When La2O7Re2 (space group Fd-3m, #227) is calculated with r2SCAN meta-GGA, the volume is 13 Å³/atom.

We ran r2SCAN meta-GGA on Be2Co3Cu5 (space group P4/mmm, #123) and found that its energy of formation is 0.0 eV/atom.

We ran r2SCAN meta-GGA on InMo6O6 (space group P-31m) and found that its net moment is 0.0 μB/atom.

We ran the RPA on formation and cohesion (on r2SCAN's orbitals) on BaBeO2 (space group Cmce, #64) and found that its formation energy by the RPA is -2.98 eV per atom and its cohesive energy by the RPA is 5.45 eV per atom.

We ran r2SCAN meta-GGA on MnOs (space group Pm-3m) and found that its lead of parallel spins over the best other order is 73.8 meV per magnetic atom.

When AsFeO6Y (space group P21/m, #11) is calculated with r2SCAN+U+rVV10, the density is 4.95 g/cm³ and the energy above competing phases is 239 meV/atom.

When CuHgO2 (space group P21/c, #14) is calculated with r2SCAN+U, the bulk modulus is 77 GPa.

When BiS7Ta2 (space group P-1, #2) is calculated with r2SCAN+rVV10, the density is 6.47 g/cm³, the energy above competing phases is 38 meV/atom and the cohesive energy is 4.91 eV/atom.